When Bi2TeO6 in Aea2 (-0.75% biaxial strain in the (001) plane) is calculated with r²SCAN, the harmonic mean of the directional hole effective masses is 2.738 m_e, the strain energy E_s is 1.346 meV per atom and the average in-plane stress (tensile positive) is -1.770 GPa.
We ran GGA-PBEsol on CaC4O4 in I41/amd (-1.6% uniaxial strain along [100]) (remark: doubtful) and found that its harmonic mean of the directional hole effective masses is 2.562 m_e.
When C18H16S2 in P21/c (at 1.5 GPa) is calculated with HSEsol (remark: doubtful), the harmonic mean of the directional hole effective masses is 2.958 m_e.
We ran r²SCAN on orthorhombic ZnGeN2 in Pna21 (+0.75% uniaxial strain along [100]) and found that its harmonic mean of the directional hole effective masses is 0.485 m_e, its strain energy E_s is 0.480 meV per atom and its σ (uniaxial, tension positive) is 2.079 GPa.
When Na2NiCrF7 in Imma is calculated with GGA-PBEsol (remark: doubtful), the harmonic mean of the directional hole effective masses is 5.960 m_e.
When Ba2ScBiO6 in R-3 is calculated with HSE (remark: doubtful: two programs disagree under PBEsol), the harmonic mean of the directional hole effective masses is 1.196 m_e.
When Pb2SiS4 in P21/m is calculated with GLLB-SC (remark: doubtful), the harmonic mean of the directional hole effective masses is 0.696 m_e.
When NaScPb2O6 in R3 is calculated with TASK (remark: doubtful), the harmonic mean of the directional hole effective masses is 3.714 m_e.
When Li9BiSb2 in Immm (+1.5% biaxial strain in the (001) plane) is calculated with HSE (remark: doubtful: the k-points may have missed a band edge, or a crossing of bands), the harmonic mean of the directional hole effective masses is 0.247 m_e.
When Mg4HgPbSe4Te2 in Cm (+1.5% biaxial strain in the (010) plane) is calculated with SCAN+rVV10, the harmonic mean of the directional hole effective masses is 0.874 m_e.
When HfSi6C7 in Imm2 is calculated with GGA-PBEsol, the harmonic mean of the directional hole effective masses is 0.700 m_e.
When Ga2S2Te in I41md (+1% uniaxial strain along [100]) is calculated with TASK, the harmonic mean of the directional hole effective masses is 1.974 m_e.
When In2GaAlP4 in R3m (+1.6% biaxial strain in the (0001) plane) is calculated with GGA-PBEsol, the harmonic mean of the directional hole effective masses is 0.191 m_e, the strain energy E_s is 5.420 meV per atom and the average in-plane stress (tensile positive) is 2.377 GPa.
When PbZrO3 in Amm2 is calculated with r²SCAN, the harmonic mean of the directional hole effective masses is 0.612 m_e.
We ran GGA-PBEsol on PbFCl-type LaSF (+1% biaxial strain in the (001) plane) and found that its harmonic mean of the directional hole effective masses is 1.022 m_e, its strain energy E_s is 1.726 meV per atom and its average in-plane stress (tensile positive) is 1.476 GPa.
We ran HSE06+D3 on hexagonal close-packed Ar (remark: doubtful) and found that its harmonic mean of the directional hole effective masses is 3.729 m_e.
We ran MS-PBEl on Se3Te2 in Cc and found that its harmonic mean of the directional hole effective masses is 0.795 m_e.
When C10H6Se2 in P-1 (at 1.5 GPa) is calculated with rVV10, the harmonic mean of the directional hole effective masses is 1.582 m_e.
We ran HSE on Ga2SeTe2 in Imm2 (+2.25% uniaxial strain along [100]) (remark: doubtful) and found that its harmonic mean of the directional hole effective masses is 0.446 m_e.
When Li3VSSe3 in R3m is calculated with HSE (remark: doubtful), the harmonic mean of the directional hole effective masses is 1.518 m_e.
We ran GGA-PBEsol on TiMnO4 in P21/c (+1% biaxial strain in the (001) plane) (remark: doubtful) and found that its harmonic mean of the directional hole effective masses is 1.844 m_e.
We ran HISS on C6H7NS3 in P21/m (remark: doubtful) and found that its harmonic mean of the directional hole effective masses is 1.844 m_e.
We ran GGA-PBEsol on AgAlS2 in P3m1 (+4.5% shear strain between [1-100] and [0001]) and found that its harmonic mean of the directional hole effective masses is 0.681 m_e, its strain energy E_s is 2.743 meV per atom and its tangential stress is 1.092 GPa.
We ran TASK on Ga2BPAs2 in Imm2 (+2% biaxial strain in the (001) plane) and found that its harmonic mean of the directional hole effective masses is 0.194 m_e.
We ran GLLB-SC on PbIn2SnO6 in R-3 (remark: doubtful) and found that its harmonic mean of the directional hole effective masses is 1.621 m_e.
We ran r²SCAN on Na2AgTlF6 in R3 (at 5 GPa) (remark: doubtful) and found that its harmonic mean of the directional hole effective masses is 8.749 m_e.
When CsRbCa2Sb2 in P4mm is calculated with GGA-PBEsol (remark: doubtful), the harmonic mean of the directional hole effective masses is 0.959 m_e.
We ran r²SCAN on LiGa3As2Se2 in P-4m2 and found that its harmonic mean of the directional hole effective masses is 0.286 m_e, its Voigt–Reuss–Hill shear modulus is 29.37 GPa, its modulus of elasticity (Hill average) is 74.26 GPa, its single-crystal elastic constant C11 is 116.8 GPa and its single-crystal elastic constant C12 is 16.04 GPa.
When CaZn2O3 in Immm (on the lattice of SrZn2O3) is calculated with mBJ, the harmonic mean of the directional hole effective masses is 1.397 m_e.
When C6H4Br2O2S in Pc (-1% biaxial strain in the (001) plane) is calculated with r2SCAN+D3(BJ)-ATM, the harmonic mean of the directional hole effective masses is 4.377 m_e, the strain energy E_s is 0.161 meV per atom and the average in-plane stress (tensile positive) is -0.196 GPa.
When AuAlO2 in Pna21 (on the lattice of AgAlO2) is calculated with LAK (remark: doubtful), the harmonic mean of the directional hole effective masses is 2.238 m_e.
When Cs2PbCl2At2 in I4/mmm is calculated with r²SCAN, the harmonic mean of the directional hole effective masses is 0.843 m_e, the Voigt–Reuss–Hill shear modulus is 6.00 GPa, the modulus of elasticity (Hill average) is 15.80 GPa, the single-crystal elastic constant C11 is 36.59 GPa and the single-crystal elastic constant C12 is 8.96 GPa.